Relaxed structures from a DFT study of a regular N atom (as a self-trapping site) near the interface of SiO2 on Si3N4

They can include metastable forms and reference structures, such as a clean host or a free molecule. Learned potentials proposed many of the starting structures, and made any amorphous part.

A periodic cell (11 H, 81 N, 75 O and 97 Si atoms, charge +1, net moment 1 μB), relaxed in HSE06:
264
Lattice="11.3 0 0 0 11.3 0 0.0291 0.0511 25.4063" pbc="T T T"
O 6.306 10.155 0.131
Si 6.873 8.636 0.223
N 1.798 6.479 0.349
Si 3.215 9.741 0.293
O 10.504 10.594 0.329
O 9.009 5.902 0.362
N 10.725 7.878 0.437
Si 9.639 2.263 0.694
O 5.001 5.936 0.788
N 4.197 8.38 0.794
N 1.683 9.271 0.878
O 11.084 2.962 0.967
Si 1.155 2.038 1.064
Si 6.128 4.807 1.072
N 3.779 11.155 1.082
N 8.302 3.103 1.293
Si 3.482 3.845 1.328
Si 5.511 10.922 1.271
Si 10.015 6.622 1.397
N 6.272 1.044 1.621
O 2.555 2.56 1.691
N 5.092 3.526 1.726
N 9.271 0.883 1.835
N 6.633 7.977 1.817
Si 10.626 11.137 1.881
N 11.207 5.52 2.009
Si 1.527 6.139 1.964
Si 7.78 1.604 2.075
N 0.683 0.893 2.22
N 2.723 4.978 2.347
Si 5.038 8.431 2.34
N 7.108 5.291 2.428
Si 1.305 9.201 2.567
Si 5.523 2.167 2.715
Si 8.034 3.9 2.797
N 5.203 10.063 2.792
Si 7.402 6.931 2.923
N 9.15 7.113 2.893
H 10.277 9.063 2.93
N 10.988 9.782 2.858
Si 3.756 11.03 2.869
N 1.48 7.55 3.085
N 7.077 2.555 3.413
H 3.55 6.976 3.429
Si 10.979 4.62 3.452
N 2.387 10.189 3.509
N 4.308 1.275 3.626
N 4.399 7.474 3.641
N 9.486 3.862 3.74
Si 0.709 1.703 3.824
N 0.879 3.434 3.752
Si 2.384 4.247 3.849
H 9.725 1.861 4.085
N 10.469 1.292 4.454
Si 9.643 6.715 4.523
N 11.148 5.997 4.647
N 6.81 7.383 4.572
N 2.406 5.673 4.744
Si 1.321 6.915 4.717
N 1.961 1.149 4.904
N 3.438 3.531 5.009
Si 3.531 1.859 5.095
N 8.418 5.559 5.117
Si 5.228 7.145 5.076
Si 1.883 10.728 5.08
H 7.422 2.456 5.19
Si 9.024 4.023 5.453
N 0.326 10.411 5.673
Si 10.283 0.313 5.778
N 9.25 7.784 5.834
Si 7.777 6.859 5.914
N 8.062 2.707 5.954
Si 3.277 4.982 5.973
N 4.838 5.708 6.052
N 1.819 7.688 6.222
N 3.068 10.135 6.227
N 8.921 10.679 6.274
H 10.828 5.016 6.372
N 5.022 8.212 6.543
H 5.529 10.537 6.479
N 4.2 1.503 6.669
N 10.157 4.314 6.659
Si 3.266 8.53 6.786
Si 9.313 9.087 6.881
Si 4.267 11.114 6.992
N 10.729 0.844 7.319
N 2.279 5.16 7.385
N 6.996 6.554 7.4
Si 0.353 10.638 7.379
Si 7.472 2.48 7.541
Si 5.795 5.26 7.451
N 6.057 3.538 7.63
Si 1.82 6.772 7.749
N 7.708 9.159 7.74
Si 7.994 10.902 7.753
N 6.79 0.857 7.902
Si 6.409 8.109 7.947
N 10.762 9.275 7.945
N 1.633 0.202 8.139
Si 4.676 2.531 8.08
Si 10.247 3.794 8.245
N 0.581 3.152 8.264
N 3.198 7.67 8.295
Si 0.53 1.489 8.414
N 8.923 2.709 8.504
Si 1.951 4.048 8.642
N 4.208 10.833 8.709
N 3.267 3.076 8.868
N 4.913 5.537 8.86
N 0.599 6.947 8.949
Si 5.664 0.362 9.235
N 8.877 11.161 9.191
Si 0.24 8.602 9.304
Si 2.584 10.97 9.443
Si 4.308 7.004 9.46
N 5.631 8.135 9.488
Si 9.408 1.458 9.589
N 10.219 4.864 9.586
H 5.249 4.953 9.617
N 5.096 1.853 9.695
N 1.701 9.532 9.856
N 11.09 1.262 9.969
N 1.709 4.821 10.166
H 9.39 4.802 10.158
Si 0.247 5.732 10.215
N 6.472 10.641 10.289
Si 3.566 2.293 10.414
N 2.407 0.995 10.661
Si 8.054 11.18 10.686
N 10.909 8.678 10.889
Si 5.872 9.148 10.874
N 8.441 1.576 10.981
N 3.858 6.491 11.034
H 8.803 7.041 11.038
Si 0.645 0.858 11.379
Si 2.926 5.013 11.358
Si 1.18 9.204 11.464
N 3.675 3.473 11.702
N 11.17 6.251 11.841
Si 9.973 7.538 11.774
O 7.062 8.746 11.925
N 4.472 9.169 11.914
N 8.712 10.759 12.233
Si 3.766 7.634 12.327
N 0.961 10.673 12.264
N 2.041 8.007 12.391
Si 9.087 1.172 12.496
N 10.791 1.592 12.592
O 2.233 5.413 12.779
O 5.599 4.741 12.931
Si 1.155 6.613 12.939
Si 7.452 9.937 13.013
N 6.098 11.057 13.024
Si 4.532 3.531 13.258
N 9.609 8.165 13.32
Si 4.622 10.242 13.322
H 10.193 8.966 13.538
O 3.274 11.123 13.507
O 5.414 2.236 13.577
O 8.043 1.64 13.668
N 4.658 7.052 13.75
Si 1.715 10.744 13.793
Si 6.013 5.96 13.915
O 7.455 6.755 13.884
Si 6.513 1.142 13.953
Si 0.12 1.882 14.137
O 1.186 3.082 14.196
O 0.841 6.888 14.512
Si 8.413 7.936 14.526
O 0.933 0.564 14.61
O 3.597 3.726 14.607
O 1.532 9.42 14.663
N 7.576 9.44 14.655
N 4.858 9.543 14.895
O 10.251 2.147 15.193
Si 4.525 7.916 15.245
O 6.204 5.158 15.317
Si 2.244 3.287 15.424
O 6.395 0.527 15.461
Si 1.539 8.024 15.46
Si 6.291 10.19 15.637
O 3.057 7.626 15.826
O 9.118 7.753 15.959
O 2.421 1.873 16.245
O 5.645 7.395 16.318
O 1.534 4.367 16.452
Si 6.339 5.964 16.711
Si 10.243 1.983 16.796
O 10.512 5.797 16.835
O 0.828 8.249 16.878
O 8.755 1.543 17.163
Si 9.305 6.786 17.24
O 6.154 9.964 17.242
O 0.091 0.962 17.266
O 7.83 6.095 17.33
Si 1.695 0.897 17.379
Si 0.216 4.663 17.398
O 10.583 3.365 17.515
O 1.972 10.577 17.487
O 5.474 5.125 17.74
Si 1.223 9.256 18.102
O 4.687 2.793 18.384
Si 7.977 1.787 18.547
O 7.28 3.248 18.584
Si 5.838 10.771 18.621
O 6.843 0.697 18.706
O 2.27 1.574 18.734
Si 5.807 3.909 18.735
O 9.661 7.512 18.656
O 11.097 9.695 18.735
O 4.385 0.164 18.762
O 0.599 5.078 18.895
Si 3.833 1.642 19.137
O 2.101 8.4 19.189
Si 9.978 8.845 19.542
O 9.051 1.502 19.71
O 8.563 9.579 19.77
O 6.037 9.837 19.933
O 5.748 4.626 20.173
O 3.842 6.565 20.21
Si 0.743 4.966 20.495
Si 2.509 7.468 20.471
O 3.925 2.104 20.68
O 1.843 3.807 20.735
O 1.318 6.437 20.914
Si 7.374 9.844 20.852
Si 4.844 5.611 21.076
O 10.6 8.746 21.051
Si 8.968 0.991 21.24
O 10.658 4.544 21.285
Si 3.14 3.241 21.512
O 7.668 11.324 21.494
O 10.237 0.064 21.609
O 2.875 8.453 21.717
O 8.964 2.405 22.035
O 4 4.541 21.96
O 5.797 6.53 21.978
O 7.275 8.71 22.006
Si 10.836 9.96 22.128
Si 10.043 3.55 22.45
O 1.113 10.263 22.361
O 2.668 2.466 22.826
Si 6.816 7.402 22.862
O 11.284 2.686 22.999
Si 2.184 9.21 22.952
O 8.094 6.488 23.278
O 10.136 9.466 23.498
Si 1.405 2.944 23.675
O 9.331 4.327 23.688
O 1.45 4.622 23.755
O 1.278 8.152 23.794
O 3.674 6.55 24.006
O 3.211 9.838 24.054
Si 8.336 5.363 24.427
N 6.117 7.79 24.383
Si 2.539 5.509 24.577
H 9.557 1.828 24.73
O 1.496 1.9 24.915
O 6.927 4.768 25.02
Si 4.71 7.171 25.12
Si 9.964 9.277 25.083
O 3.354 4.248 25.192
Si 1.078 7.996 25.38
O 8.449 8.895 25.362

A periodic cell (22 H, 162 N, 150 O and 194 Si atoms, charge +1, net moment 1 μB), relaxed in HSE06:
528
Lattice="11.3 11.3 0 -11.3 11.3 0 0.0291 0.0511 25.4063" pbc="T T T"
O -4.995 10.152 0.143
O 6.301 10.151 0.131
Si -4.434 8.63 0.243
Si 6.873 8.634 0.225
N 1.794 6.477 0.348
Si -8.083 9.735 0.307
Si 3.213 9.736 0.296
O -0.804 10.59 0.329
O 10.503 10.593 0.327
O -2.291 5.899 0.359
N -0.58 7.873 0.439
O -2.291 17.203 0.363
N 1.795 17.778 0.354
N -0.578 19.176 0.435
Si -1.665 2.259 0.696
Si -1.665 13.561 0.696
O 5.003 5.932 0.787
N -7.105 8.375 0.814
N 4.195 8.375 0.795
O 4.997 17.226 0.793
N 1.679 9.268 0.877
N 1.68 20.572 0.882
O -0.218 2.957 0.958
O -0.219 14.258 0.959
Si 1.154 2.035 1.064
N 3.777 11.149 1.083
N -7.522 11.152 1.091
Si 1.153 13.335 1.064
Si -5.17 16.104 1.076
Si 6.129 16.103 1.079
N -3.001 3.099 1.295
Si 3.481 3.843 1.33
Si -5.79 10.916 1.285
Si 5.509 10.918 1.274
N -2.999 14.404 1.296
Si 3.481 15.14 1.33
Si -1.294 6.619 1.406
Si -1.283 17.921 1.402
N -5.031 12.344 1.625
N 6.271 12.34 1.622
O 2.554 2.559 1.686
O 2.555 13.852 1.686
N -6.209 14.825 1.729
N 5.09 14.818 1.725
N -4.675 7.97 1.83
N 6.633 7.974 1.817
N -2.034 12.182 1.832
N 9.268 12.178 1.832
Si -0.68 11.135 1.883
Si 10.626 11.135 1.883
N -0.097 5.514 2.007
Si 1.52 6.136 1.965
N -0.093 16.819 2.011
Si 1.53 17.442 1.974
Si -3.524 12.904 2.078
Si 7.778 12.901 2.077
N 0.681 0.892 2.219
N 0.679 12.189 2.218
N 2.72 4.978 2.345
Si 5.038 8.426 2.341
N 2.718 16.27 2.345
N -4.189 5.286 2.428
Si -6.268 8.424 2.375
N -4.191 16.591 2.43
Si 1.3 9.199 2.568
Si 1.307 20.5 2.576
Si -5.78 13.465 2.722
Si 5.521 13.461 2.719
Si -3.268 3.897 2.802
N -6.096 10.064 2.804
N 5.201 10.057 2.792
Si -3.264 15.2 2.802
Si -3.91 6.927 2.949
N -2.154 7.108 2.895
H -1.028 9.062 2.94
N -0.317 9.779 2.855
Si -7.544 11.028 2.883
Si 3.754 11.025 2.872
Si -3.895 18.23 2.928
N -2.148 18.415 2.895
H -1.024 20.361 2.933
N -0.314 21.08 2.857
N 1.474 7.548 3.083
N 1.476 18.85 3.084
H 3.553 6.963 3.431
N 7.075 13.849 3.414
N -4.224 13.856 3.415
Si -0.324 4.615 3.453
N -8.916 10.193 3.514
N 2.385 10.183 3.509
Si -0.319 15.925 3.46
H 3.625 18.189 3.464
N 4.399 7.469 3.641
N -6.994 12.579 3.633
N 4.307 12.565 3.626
N 0.88 3.431 3.749
N -1.811 3.847 3.738
N -6.899 7.492 3.688
N 0.873 14.729 3.745
N -1.813 15.165 3.745
Si 0.711 1.697 3.828
Si 2.381 4.248 3.848
Si 0.704 13 3.825
Si 2.38 15.538 3.851
H -1.569 1.873 4.093
H -1.577 13.17 4.098
N -0.832 1.288 4.451
Si -1.659 6.712 4.528
N -0.837 12.585 4.45
Si -1.647 18.021 4.527
N -0.152 5.991 4.643
N -4.479 7.377 4.578
N 6.809 7.387 4.572
N -0.143 17.303 4.649
N 2.406 5.676 4.742
Si 1.316 6.913 4.718
N 2.409 16.962 4.735
Si 1.345 18.22 4.726
N -9.339 12.448 4.907
N 1.958 12.442 4.9
N 3.439 3.538 5.003
N 3.427 14.817 5.001
N -2.871 5.548 5.111
Si 5.229 7.145 5.078
Si -9.406 10.72 5.098
Si 1.878 10.724 5.082
Si -7.774 13.165 5.104
Si 3.527 13.154 5.095
N -2.878 16.867 5.116
Si -6.062 7.205 5.155
H -3.88 13.764 5.195
H 7.419 13.752 5.196
Si -2.274 4.015 5.454
Si -2.275 15.33 5.459
N 0.324 10.407 5.672
N 0.325 21.715 5.673
N -2.041 7.771 5.844
Si -1.022 11.606 5.776
Si 10.286 11.613 5.78
N -2.049 19.091 5.835
Si -3.523 6.843 5.919
Si -3.519 18.166 5.915
Si 3.276 4.983 5.972
N -3.241 14.018 5.958
N 8.063 14 5.957
Si 3.306 16.286 5.961
N 4.865 16.962 6.016
N 4.838 5.71 6.053
N 1.817 7.688 6.222
N -8.235 10.141 6.243
N 3.069 10.133 6.224
N 1.857 18.994 6.214
N -2.382 10.677 6.271
N 8.92 10.681 6.276
H -0.468 5.005 6.368
H -5.752 10.669 6.421
H -0.466 16.321 6.375
N 5.021 8.212 6.544
H 5.527 10.531 6.483
N -6.24 8.272 6.55
N -1.134 4.299 6.655
N -7.125 12.832 6.682
N 4.198 12.799 6.668
N -1.142 15.623 6.662
Si -7.947 8.519 6.797
Si 3.265 8.529 6.785
Si -2.017 9.078 6.887
Si -1.98 20.391 6.885
Si -7.024 11.127 6.97
Si 4.265 11.113 6.992
N -0.572 0.846 7.321
N -0.572 12.145 7.314
N 2.277 5.161 7.385
N -4.302 6.549 7.394
Si 0.343 10.634 7.379
N 2.283 16.465 7.372
Si 5.788 16.568 7.427
N -4.304 17.857 7.398
Si 0.36 21.939 7.378
Si -3.828 13.783 7.547
Si 7.466 13.783 7.544
Si -5.503 16.562 7.452
N -5.242 14.845 7.638
N 6.059 14.834 7.64
Si 1.816 6.773 7.75
N -3.613 9.158 7.73
N 7.71 9.16 7.743
Si -3.325 10.891 7.744
Si 1.834 18.087 7.742
Si -4.979 8.13 7.847
Si 7.993 10.903 7.753
Si 6.41 8.111 7.947
N -0.546 9.275 7.946
N -4.507 12.171 7.91
N 6.788 12.153 7.905
N -0.536 20.58 7.946
N -9.669 11.51 8.143
N 1.63 11.498 8.135
Si -6.628 13.837 8.084
Si 4.679 13.837 8.081
Si -1.053 3.791 8.245
Si -1.049 15.096 8.247
N 0.581 3.153 8.274
N 3.195 7.671 8.296
N 0.583 14.454 8.262
N 3.168 18.986 8.325
Si 0.527 1.489 8.417
Si 0.531 12.791 8.406
N -2.378 2.709 8.506
N -2.372 14.012 8.503
Si 1.95 4.05 8.645
Si 1.957 15.358 8.626
N -7.088 10.846 8.696
N 4.205 10.829 8.709
N 4.904 16.834 8.847
N 4.913 5.543 8.86
N -8.029 14.392 8.883
N 3.261 14.369 8.863
N 0.584 18.244 8.936
N 0.598 6.95 8.953
N -2.426 11.158 9.181
N 8.875 11.162 9.193
Si -5.638 11.668 9.232
Si 5.661 11.662 9.235
Si 0.233 8.605 9.301
Si 0.245 19.898 9.299
Si -8.708 10.968 9.433
Si 2.581 10.969 9.439
Si 4.301 18.31 9.438
Si 4.305 7.007 9.459
N -5.681 8.142 9.458
N 5.629 8.137 9.488
N -1.079 4.859 9.586
Si -1.892 12.752 9.577
Si 9.407 12.761 9.59
N -1.082 16.163 9.59
H -6.056 16.254 9.614
H 5.281 16.281 9.607
N 5.091 13.149 9.698
N -6.204 13.159 9.701
N 1.699 9.532 9.856
N 1.691 20.846 9.86
N -0.214 1.264 9.973
N -0.211 12.559 9.963
H -1.94 4.867 10.111
N 1.705 4.826 10.17
Si 0.244 5.734 10.214
H -1.888 16.058 10.187
N 1.713 16.125 10.157
Si 0.25 17.037 10.202
N -4.833 10.645 10.288
N 6.469 10.642 10.293
Si -7.733 13.593 10.417
Si 3.561 13.594 10.408
Si -3.249 11.176 10.673
Si 8.052 11.181 10.685
N -8.892 12.294 10.663
N 2.404 12.292 10.661
Si -5.428 9.135 10.838
N -0.394 8.679 10.89
Si 5.871 9.149 10.872
N -0.392 19.977 10.887
N 3.856 6.492 11.035
H -2.499 7.041 11.033
N -2.857 12.873 10.972
N 8.439 12.876 10.983
N 3.867 17.788 11.028
H -2.498 18.337 11.04
Si 2.932 16.319 11.344
Si 0.65 0.855 11.375
Si 2.922 5.013 11.359
Si 0.645 12.158 11.371
Si 1.176 9.205 11.462
Si 1.177 20.507 11.461
N -7.629 14.774 11.71
N 3.672 14.772 11.699
N -0.133 6.253 11.841
Si -1.33 7.539 11.77
N -0.126 17.549 11.837
Si -1.323 18.834 11.769
O -4.243 8.744 11.911
O 7.058 8.745 11.928
N -6.822 9.167 11.905
N 4.471 9.169 11.917
N -2.591 10.755 12.224
N 8.71 10.759 12.234
Si -7.53 7.633 12.312
Si 3.763 7.634 12.327
N -10.347 10.672 12.268
N 0.957 10.673 12.264
N 2.038 8.01 12.395
N 2.043 19.31 12.39
Si -2.217 12.467 12.485
Si 9.087 12.472 12.495
N -0.509 1.591 12.594
N -0.512 12.89 12.588
O 2.231 5.417 12.781
O 2.238 16.713 12.771
Si 1.151 6.616 12.938
O -5.701 16.041 12.934
O 5.602 16.035 12.93
Si 1.16 17.913 12.93
Si -3.856 9.934 12.995
Si 7.451 9.938 13.011
N -5.205 11.059 13.021
N 6.097 11.057 13.028
Si 4.527 14.83 13.249
N -1.69 8.165 13.318
Si -6.679 10.236 13.306
Si 4.62 10.242 13.321
Si -6.77 14.832 13.259
N -1.69 19.463 13.317
H -1.12 8.978 13.523
O -8.027 11.117 13.503
O 3.272 11.121 13.51
H -1.107 20.265 13.53
O -5.887 13.538 13.583
O 5.41 13.535 13.579
N -6.639 7.051 13.744
O -3.258 12.938 13.66
O 8.042 12.94 13.669
N 4.657 7.053 13.752
Si -9.586 10.743 13.79
Si 1.711 10.745 13.79
Si -5.288 5.959 13.909
O -3.842 6.75 13.883
Si -4.787 12.441 13.947
Si -5.289 17.261 13.916
O -3.846 18.055 13.888
Si 6.512 12.444 13.951
Si 0.121 1.879 14.135
Si 0.116 13.181 14.131
O 1.181 3.086 14.201
O 1.179 14.384 14.197
O 0.839 6.889 14.513
Si -2.89 7.938 14.518
O 0.844 18.185 14.507
Si -2.885 19.237 14.522
O 3.596 3.729 14.611
N -3.728 9.44 14.642
O -10.359 11.868 14.612
O 0.932 11.867 14.609
O 3.595 15.025 14.603
O 1.527 9.425 14.667
N 7.577 9.441 14.654
O 1.524 20.723 14.668
N -6.444 9.543 14.887
N 4.857 9.544 14.897
O -1.048 2.142 15.194
Si -6.775 7.916 15.236
Si 4.523 7.918 15.246
O -1.051 13.444 15.191
O -5.098 5.159 15.315
O -5.098 16.461 15.32
Si 2.242 3.291 15.424
Si 2.242 14.588 15.418
Si 1.536 8.026 15.458
O -4.902 11.828 15.457
O 6.395 11.829 15.462
Si 1.54 19.321 15.453
Si -5.011 10.19 15.625
Si 6.292 10.192 15.634
O 3.054 7.63 15.827
O 3.058 18.926 15.821
O -2.187 7.758 15.956
O -2.182 19.056 15.959
O -8.88 13.178 16.25
O 2.42 13.174 16.244
O -5.658 7.397 16.317
O 5.64 7.397 16.324
O 1.534 4.372 16.454
O 1.534 15.667 16.451
Si -4.963 5.967 16.706
Si -4.962 17.267 16.712
Si -1.057 1.983 16.795
O -0.791 5.801 16.833
Si -1.057 13.283 16.793
O -0.789 17.097 16.833
O 0.826 8.25 16.879
O 0.832 19.543 16.877
Si -1.999 6.791 17.235
O -5.144 9.965 17.234
O 6.157 9.967 17.241
O -2.544 12.843 17.165
O 8.755 12.846 17.165
Si -1.995 18.088 17.238
O 0.09 0.964 17.271
O -3.473 6.097 17.328
O 0.091 12.264 17.267
O -3.471 17.398 17.331
Si 0.213 4.667 17.395
Si -9.605 12.197 17.378
Si 1.696 12.199 17.376
Si 0.216 15.963 17.395
O -0.718 3.368 17.512
O -9.329 10.576 17.485
O 1.971 10.578 17.489
O -0.718 14.666 17.512
O -5.824 16.425 17.743
O 5.476 16.426 17.739
Si 1.221 9.256 18.102
Si 1.225 20.553 18.098
O -6.612 14.093 18.384
O 4.691 14.095 18.386
Si -3.322 13.085 18.548
Si 7.979 13.089 18.549
Si -5.46 10.768 18.613
Si 5.84 10.773 18.619
O -4.019 14.547 18.588
O 7.282 14.55 18.591
O -1.642 7.515 18.653
O -0.204 9.695 18.738
O -4.456 11.995 18.704
O 6.844 12 18.708
O -9.029 12.87 18.735
O 2.272 12.875 18.732
Si -5.491 15.208 18.736
Si 5.81 15.213 18.737
O -1.638 18.811 18.656
O -0.202 20.994 18.73
O -6.913 11.463 18.758
O 4.387 11.465 18.762
O 0.594 5.081 18.894
O 0.596 16.377 18.893
Si -7.465 12.94 19.136
Si 3.835 12.944 19.137
O 2.1 8.4 19.189
O 2.101 19.702 19.191
Si -1.324 8.845 19.544
Si -1.318 20.144 19.542
O -2.249 12.798 19.712
O 9.054 12.799 19.71
O -2.739 9.577 19.776
O 8.565 9.576 19.771
O -5.263 9.835 19.927
O 6.04 9.837 19.932
O 3.841 6.566 20.212
O -5.553 15.925 20.174
O 5.749 15.932 20.174
O 3.84 17.867 20.211
Si 0.741 4.965 20.494
Si 2.507 7.468 20.472
Si 0.741 16.266 20.494
Si 2.506 18.77 20.474
O 1.843 3.807 20.728
O -7.374 13.403 20.679
O 3.924 13.405 20.681
O 1.843 15.108 20.731
O 1.316 6.436 20.913
Si -3.931 9.843 20.854
Si 7.376 9.841 20.852
O 1.314 17.738 20.912
O -0.694 20.047 21.049
Si 4.843 5.611 21.078
O -0.702 8.743 21.053
Si 4.842 16.915 21.079
Si -2.335 12.289 21.243
Si 8.972 12.288 21.241
O -0.643 4.542 21.284
O -0.644 15.843 21.283
Si 3.138 3.239 21.51
O -3.638 11.325 21.493
O 7.672 11.321 21.494
Si 3.138 14.542 21.513
O -1.069 11.358 21.614
O 10.242 11.362 21.608
O 2.871 8.453 21.718
O 2.873 19.752 21.722
O -2.335 2.403 22.033
O 3.998 4.539 21.958
O -5.509 6.535 21.982
O 5.797 6.529 21.978
O -4.035 8.713 22.011
O 7.274 8.707 22.004
O -2.336 13.705 22.035
O 3.999 15.841 21.959
Si -0.47 9.954 22.135
Si -0.459 21.258 22.132
O -10.183 10.262 22.367
O 1.108 10.259 22.365
Si -1.259 3.551 22.452
Si -1.257 14.85 22.451
O -8.637 13.764 22.821
O 2.665 13.767 22.824
Si -4.492 7.405 22.874
Si 6.816 7.4 22.865
O -0.017 2.687 22.999
Si -9.114 9.206 22.963
Si 2.179 9.206 22.957
O -0.014 13.987 22.997
O -3.213 6.49 23.28
O -3.207 17.786 23.279
O -1.172 9.459 23.502
O -1.165 20.765 23.497
Si 1.405 2.943 23.678
O -1.976 4.329 23.682
Si 1.405 14.246 23.679
O -1.97 15.628 23.687
O 1.451 4.621 23.753
O 1.273 8.147 23.794
O 1.449 15.924 23.755
O 1.275 19.45 23.798
O 3.673 6.547 24.006
O 3.672 17.85 24.015
O -8.085 9.83 24.064
O 3.208 9.834 24.055
Si -2.97 5.363 24.43
N -5.19 7.79 24.394
N 6.115 7.788 24.383
Si -2.964 16.663 24.431
Si 2.537 5.508 24.58
Si 2.537 16.809 24.585
H -1.751 1.828 24.73
H -1.754 13.13 24.731
O 1.498 1.898 24.914
O 1.495 13.197 24.913
O -4.377 4.766 25.02
O -4.373 16.067 25.021
Si -6.595 7.17 25.137
Si 4.709 7.167 25.122
Si -1.345 9.271 25.089
Si -1.336 20.576 25.084
O 3.353 4.247 25.192
O 3.349 15.542 25.191
Si 1.072 7.993 25.382
O -2.859 8.886 25.365
O 8.446 8.896 25.354
Si 1.078 19.296 25.388
